At the r2SCAN+rVV10 level, Ge<sub>3</sub>Se<sub>4</sub>Br<sub>4</sub> (310) (P-42m, tetragonal) (remark: perhaps lowered by a distortion) shows a surface energy of 0.08 J/m2.
At the r2SCAN level, Ca<sub>3</sub>C<sub>3</sub>Se (10-10) (P-6m2, hexagonal) (remark: may be polar) shows a surface energy of 0.88 J/m2.
At the r2SCAN level, the (10-2) surface of Na3Li4SrAg2Mg2Te8 (Pm) shows a surface energy of 0.33 J/m2.
At the r2SCAN level, Al<sub>4</sub>HfCSe<sub>6</sub> (210) (F-43m, cubic) (remark: perhaps lowered by a distortion) shows a surface energy of 0.71 J/m2.
According to r2SCAN, Sr<sub>32</sub>Ge<sub>7</sub>RuN<sub>32</sub> (010) (C2, monoclinic) has a surface energy of 0.87 J/m2.
At the r2SCAN level, a (311)-oriented surface of Th-Cu-Cd compound ThCu<sub>4</sub>Cd (F-43m, cubic) shows a surface energy of 1.50 J/m2.
According to r2SCAN+rVV10, MgCd<sub>2</sub>TeSe<sub>2</sub> (310) (Cmc2<sub>1</sub>, orthorhombic) has a surface energy of 0.44 J/m2.
According to r2SCAN, chalcopyrite GaAlP<sub>2</sub> (102) has a surface energy of 0.98 J/m2.
According to r2SCAN+rVV10, a (10-10)-oriented surface of Ni-Ir-Ga compound NiIrGa<sub>3</sub> (P3m1, trigonal) (no spin) has a surface energy of 1.53 J/m2.
At the r2SCAN level, P<sub>2</sub>O<sub>5</sub> (10-1) (C2/c, monoclinic) shows a surface energy of 0.58 J/m2.
According to r2SCAN+rVV10, the (112) surface of CsCuSc2S4 (P2/m) has a surface energy of 0.48 J/m2.
According to r2SCAN+rVV10, a (2-1-13)-oriented surface of Pt<sub>3</sub>Te<sub>8</sub> (platinum telluride) (R-3, rhombohedral) has a surface energy of 0.53 J/m2.
At the r2SCAN level, Th<sub>5</sub>Be<sub>4</sub>Ga<sub>2</sub>Ge<sub>2</sub>Si<sub>3</sub> (0001) (P-6m2, hexagonal) shows a surface energy of 0.52 J/m2.
According to r2SCAN+rVV10, the (110) surface of MgInPTe (Pmn21) has a surface energy of 0.54 J/m2.
According to r2SCAN, a (210)-oriented surface of Zr<sub>2</sub>TaSi (zirconium tantalum silicide) (P4<sub>2</sub>/n, tetragonal) has a surface energy of 2.05 J/m2.
According to r2SCAN+rVV10, Cs<sub>4</sub>AsCl<sub>3</sub> (20-1) (P2<sub>1</sub>, monoclinic) has a surface energy of 0.18 J/m2.
At the r2SCAN level, a (110)-oriented surface of Ta<sub>2</sub>VN<sub>5</sub> (tantalum vanadium nitride) (Cmcm, orthorhombic) shows a surface energy of 0.92 J/m2.
At the r2SCAN+rVV10 level, the (001) surface of Ni12GaTe20Cl3 (C2/m) (no spin) shows a surface energy of 0.10 J/m2.
According to r2SCAN+rVV10, Ga<sub>4</sub>AsPS<sub>3</sub> (110) (Pca2<sub>1</sub>, orthorhombic) has a surface energy of 0.61 J/m2.
According to r2SCAN+rVV10, the (11-20) surface of SrCa2Cd2S5 (R3m) has a surface energy of 0.97 J/m2.
According to r2SCAN+rVV10, the (211) surface of Zr2Si (I4/mcm) has a surface energy of 2.29 J/m2.
At the r2SCAN level, a (111)-oriented surface of ThAuH (thorium gold hydride) (Cmcm, orthorhombic) shows a surface energy of 1.17 J/m2.
At the r2SCAN+rVV10 level, a (01-11)-oriented surface of Ni-Cu-In compound NiCuIn<sub>3</sub> (P3m1, trigonal) (no spin) shows a surface energy of 1.12 J/m2.
At the r2SCAN+rVV10 level, Ca<sub>3</sub>NF<sub>3</sub> (310) (Pm-3m, cubic) shows a surface energy of 0.97 J/m2.
According to r2SCAN, B<sub>5</sub>CN<sub>4</sub> (012) (Pmma, orthorhombic) has a surface energy of 3.05 J/m2.
At the PBEsol level, a (11-22)-oriented surface of CuSb (copper antimonide) (P6<sub>3</sub>/mmc, hexagonal) shows a surface energy of 0.75 J/m2.
According to r2SCAN, A15 Zr<sub>3</sub>Au (211) has a surface energy of 1.83 J/m2.
At the r2SCAN level, a (101)-oriented surface of LaPd<sub>3</sub>Si (lanthanum palladium silicide) (P4/nmm, tetragonal) shows a surface energy of 1.34 J/m2.
At the r2SCAN level, the (11-1) surface of TiWO5 (Cc) (remark: may be polar) shows a surface energy of 0.55 J/m2.
According to r2SCAN, a (001)-oriented surface of CsCu<sub>3</sub>O<sub>4</sub> (cesium copper oxide) (Cmmm, orthorhombic) has a surface energy of 0.23 J/m2.
According to r2SCAN, the (30-32) surface of Nb3GaSi5 (P3121) has a surface energy of 2.19 J/m2.
According to r2SCAN, the (112) surface of ZrCuGe (Pnma) has a surface energy of 1.74 J/m2.